Simulation summary

- In-Sn compound InSn [No. 123], (110) surface, d_slab = 7.0 Å: GGA-PBEsol (remark: doubtful: it includes the strain energy of another functional's geometry) γ_surf 0.52 J/m²
- GaAlO3 (gallium aluminum oxide) [No. 8]: GGA-PBE cell volume per atom 10.3 Å³/atom
- PtZnO2 (platinum zinc oxide) [No. 129], 2D sheet, number of layers: 2: LDA IP 5.99 eV
- Mg2ZrO4 (magnesium zirconium oxide) [No. 122], O-site N (NO), x_N = 3.12%: GGA-PBEsol net spin magnetic moment per cell 1 μB, largest atomic spin magnetic moment 0.588 μB